Simulation summary

When an iron dopant on a chromium site in Al3Cr (space group No. 139) (1/8 substitution) is calculated with MACE-MPA-0 (machine-learned potential), the substitutional energy is -0.16 eV.

When an iron dopant on a gold site (4-fold site) in Au3Ni3Te8 (space group No. 166) (1/6 substitution) is calculated with PET-OMat-S (machine-learned potential), the substitutional energy is 0.62 eV.

We ran SevenNet-0 (machine-learned potential) on a nitrogen dopant on an oxygen site (4-fold site) in NbHf2ScO8 (space group No. 5) (1/16 substitution) and found that its substitutional energy is 4.65 eV.

When a nitrogen dopant on an oxygen site in BNbO4 (space group No. 216) (1/16 substitution) is calculated with SevenNet-0 (machine-learned potential), the substitutional energy is 4.51 eV.

We ran PET-OMat-S (machine-learned potential) on Ge substituting for Ta in NaBa3TaO6 (space group R-3c) (1 in 4) and found that its substitutional energy is 5.95 eV.

When a tellurium dopant on a selenium site (site 3 of 4) in GaIn3Se4 (space group No. 160) (1/16 substitution) is calculated with SevenNet-l3i5+D3(BJ) (machine-learned potential), the substitutional energy is 0.38 eV.

We ran DFT-LDA on Zn substituting for Mg in MgZr2N3 (space group Pnma) (1 in 8) (remark: doubtful: it includes the strain energy of another functional's geometry) and found that its substitutional energy is 2.21 eV.

When As substituting for Ge in Sc3CoIn3Ge2 (space group P31m) (1 in 6) is calculated with HSE06 hybrid DFT, the substitutional energy is -0.17 eV.

We ran optB88-vdW on a molybdenum dopant on a silicon site in ditantalum silicide (space group No. 140) (1/8 substitution) (remark: doubtful: it includes the strain energy of another functional's geometry) and found that its substitutional energy is 2.44 eV.

When a germanium dopant on an arsenic site (site 1 of 2) in Ga5As3Se3 (space group No. 25) (1/12 substitution) is calculated with DFT (PBEsol), the substitutional energy is 1.05 eV.

When a selenium dopant on a phosphorus site (6-fold site) in Mo2P3 (space group No. 187) (1/21 substitution) is calculated with MACE-MPA-0 (machine-learned potential), the substitutional energy is 1.46 eV.

We ran HSE06+D3(BJ) on a niobium dopant on a tellurium site (6-fold site) in β-arsenic tritelluride (1/21 substitution) (remark: doubtful: it includes the strain energy of another functional's geometry) and found that its substitutional energy is 0.88 eV.